{"formula": "orthorhombic GeTiZr", "sg": "Ima2", "xc": "MACE-MPA-0 (machine-learned potential)", "cell volume per atom [Å3/atom]": 18.2}
{"formula": "SnGe3Pb6", "sg": "I-4m2", "xc": "r²SCAN", "cell volume per atom [Å3/atom]": 35.3}
{"formula": "rhombohedral BiCd₂O₆Sc", "sg": "R3", "xc": "SevenNet-0 (machine-learned potential)", "cell volume per atom [Å3/atom]": 13.5}
{"formula": "rhombohedral AgBaInZn", "sg": "R3m", "xc": "HSE12s", "cell volume per atom [Å3/atom]": 29.4}